Computed values

According to DFT-PBEsol, InKS2 in R3m has a heat of formation of -0.93 eV atom⁻¹.
According to rVV10, GaIn3N3Sb in Cm (remark: doubtful: it includes the strain energy of another functional's geometry) has a heat of formation of 0.22 eV atom⁻¹.
At the DFT-PBEsol level, ScCu2Ga4 in R-3m shows a heat of formation of -0.33 eV atom⁻¹.
At the DFT-r2SCAN level, LiH2I in Pmmn (remark: doubtful: it includes the strain energy of another functional's geometry) shows a heat of formation of -0.72 eV atom⁻¹.
According to PET-MAD-S 1.6 (machine-learned potential), Al3CuZr3Si2 in P-62m has a heat of formation of -0.66 eV atom⁻¹.
According to DFT-r2SCAN, AlIn3N4 in Pm has a heat of formation of -0.42 eV atom⁻¹.
According to r2SCAN+rVV10, Mn6N in P-31m (remark: doubtful: it includes the strain energy of another functional's geometry) has a heat of formation of 0.25 eV atom⁻¹.
According to DFT-PBEsol, Al4Nb2Y in I4/mmm has a heat of formation of -0.43 eV atom⁻¹.
According to DFT-r2SCAN, TaCuGe in P4/nmm has a heat of formation of -0.22 eV atom⁻¹.
According to DFT-PBEsol, AlHf2 in I4/mmm has a heat of formation of -0.25 eV atom⁻¹.
According to r2SCAN+D3(BJ)-ATM, Ga2AuLa3 in P4/mmm has a heat of formation of -0.69 eV atom⁻¹.
At the WC level, HfCr2SiC4 in P3m1 shows a heat of formation of 0.17 eV atom⁻¹.
At the DFT (LDA) level, GaIn5N6 in C222 (remark: doubtful: it includes the strain energy of another functional's geometry) shows a heat of formation of -0.28 eV atom⁻¹.
At the PET-OMAD-S (machine-learned potential) level, In2Zr3Hf in P-3m1 shows a heat of formation of -0.28 eV atom⁻¹.
At the OFR2 level, NbHf3CN3 in Pm-3m shows a heat of formation of -1.62 eV atom⁻¹.
At the r2SCAN+SOC level, SnCuS2 in Pmna shows a heat of formation of -0.12 eV atom⁻¹.
At the r2SCAN+rVV10 level, Be3Mn3Se4Te2 in P3m1 (remark: not the ground state) shows a heat of formation of -0.63 eV atom⁻¹.
At the DFT-PBEsol level, CaSrBa2S4 in P2/m shows a heat of formation of -2.15 eV atom⁻¹.
At the DFT-HSE06 level, TiNb2N3 in P63mc (remark: doubtful: it includes the strain energy of another functional's geometry) shows a heat of formation of -1.00 eV atom⁻¹.
At the DFT (LDA) level, Cd3MgGe8 in R-3m shows a heat of formation of 0.18 eV atom⁻¹.
According to DFT-PBEsol, GaAg2MgBa in Imm2 has a heat of formation of -0.25 eV atom⁻¹.
According to DFT-HSE06, GaInPAs in P222_1 (remark: doubtful: it includes the strain energy of another functional's geometry) has a heat of formation of -0.39 eV atom⁻¹.
According to DFT (LDA), OsTi2 in P-3m1 (remark: doubtful) has a heat of formation of -0.52 eV atom⁻¹.
At the DFT-r2SCAN level, CeZrPd2Sb2 in P-3m1 (remark: not the ground state; doubtful) shows a heat of formation of -0.93 eV atom⁻¹.